Simulation summary

| Compound | System | Method | Remark | CTL (+1/-1) relative to the m-HfO2 VBM [eV] |
|---|---|---|---|---|
| H interstitial defect in the vicinity of the monoclinic HfO2(001)/a-SiO2 interface | monoclinic HfO2 region, 4.7 Å from interface 1, coordination changing from 1 O at q = +1 to 3 Hf at q = -1 | TASK | one site in one model; the same calculation in HSE06 missed its lab check | 3.55 |